Calculations on Ir8Ni in I4/mmm (+2% biaxial strain in the (110) plane) with r2SCAN yield a 589 nm reflectivity of 75.83 %, an index of refraction at 589 nm of 2.870 and an index of refraction at 193 nm of 0.896.
Calculations on PtHfS₃Te in P3m1 with LDA yield a 589 nm reflectivity of 39.49 %, an index of refraction at 589 nm of 3.638, an absorption index k at 589 nm of 1.594, an index of refraction at 193 nm of 1.926 and an absorption index k at 193 nm of 2.028.
With LAK, we obtain for GaZnNi₄Hf₂ in P-3m1 (+1.6% uniaxial strain along [1-100]) a 589 nm reflectivity of 46.02 %, an index of refraction at 589 nm of 2.555, an absorption index k at 589 nm of 2.509, an index of refraction at 193 nm of 1.436 and an absorption index k at 193 nm of 2.223.
With PBEsol, we obtain for Ni3Ga2Se2 in R-3m a 589 nm reflectivity of 48.03 %, an index of refraction at 589 nm of 3.204, an absorption index k at 589 nm of 2.643, an index of refraction at 193 nm of 1.371 and an absorption index k at 193 nm of 2.414.
With PBEsol, we obtain for Cu₃Sb₄ in C2/m (at 7.5 GPa) a 589 nm reflectivity of 75.00 %, an index of refraction at 589 nm of 2.361, an absorption index k at 589 nm of 5.145, an index of refraction at 193 nm of 0.816 and an absorption index k at 193 nm of 2.412.
Calculations on Al₂Ru in I4/mmm (-2% uniaxial strain along [110]) with PBEsol yield a 589 nm reflectivity of 44.72 %, an index of refraction at 589 nm of 4.846, an absorption index k at 589 nm of 0.944, an index of refraction at 193 nm of 2.236 and an absorption index k at 193 nm of 2.873.
Calculations on HgPb₃Te₄ in P4/mmm (at 4 GPa) with PBEsol yield a 589 nm reflectivity of 67.16 %, an index of refraction at 193 nm of 1.385 and an absorption index k at 193 nm of 1.885.
Calculations on Zn₃CdO₄ in P-4m2 (-1.5% biaxial strain in the (001) plane) with PBEsol yield a 589 nm reflectivity of 14.41 %, an index of refraction at 589 nm of 2.065, an absorption index k at 589 nm of 0.506, an index of refraction at 193 nm of 2.006 and an absorption index k at 193 nm of 0.576.
With LDA, we obtain for NbCo2Ag in Pm-3m a 589 nm reflectivity of 61.47 %, an index of refraction at 589 nm of 3.184, an absorption index k at 589 nm of 3.943, an index of refraction at 193 nm of 1.116 and an absorption index k at 193 nm of 1.941.
Calculations on WAu5 in P-62m with r2SCAN yield a 589 nm reflectivity of 50.11 %, an index of refraction at 589 nm of 3.676, an absorption index k at 589 nm of 2.759 and an absorption index k at 193 nm of 2.060.
Calculations on Hf2CN in C2/m (at 4.5 GPa) with N12 yield a 589 nm reflectivity of 37.69 %, an index of refraction at 589 nm of 1.194, an absorption index k at 589 nm of 1.688, an index of refraction at 193 nm of 2.557 and an absorption index k at 193 nm of 1.931.
With SG4, we obtain for RuNiAu5Al in Pmm2 a 589 nm reflectivity of 61.01 %, an index of refraction at 589 nm of 3.055, an absorption index k at 589 nm of 3.860, an index of refraction at 193 nm of 1.572 and an absorption index k at 193 nm of 1.770.
With GAM, we obtain for Al₆N₂P₃As in P3m1 a 589 nm reflectivity of 24.58 %, an index of refraction at 589 nm of 2.962, an absorption index k at 589 nm of 0.110, an index of refraction at 193 nm of 1.841 and an absorption index k at 193 nm of 2.514.
With G0W0+BSE, we obtain for CdCa₃S₄ in Pmmm a 589 nm reflectivity of 18.35 % and an index of refraction at 589 nm of 2.499.
Calculations on Mo3CrAl2C2 in P3m1 (+2.25% shear strain between [1-100] and [11-20]) with PBEsol yield a 589 nm reflectivity of 40.83 %, an index of refraction at 589 nm of 3.237, an absorption index k at 589 nm of 1.982, an index of refraction at 193 nm of 2.006 and an absorption index k at 193 nm of 2.844.
Calculations on TaAs₂ in C2/m (+0.75% shear strain between [010] and [001]) with r2SCAN yield a 589 nm reflectivity of 47.11 %, an index of refraction at 589 nm of 4.682, an absorption index k at 589 nm of 1.768, an index of refraction at 193 nm of 1.794 and an absorption index k at 193 nm of 2.834.